freestanding (111)-oriented monoclinic ZrO$_2$ (P21/c) thin film with a thickness of 6 cation layers, bare, doped with 1 Al for Zr and 1 interstitial H per 49 Å² cell, dopants in the middle layers
functional: r2SCAN+rVV10
remark: not checked against measurements
solution energy (taking up corundum and H2O and giving off monoclinic ZrO2): 0.995 eV per Al
magnitude of the change on doping in the vacuum-level step: 0.17 eV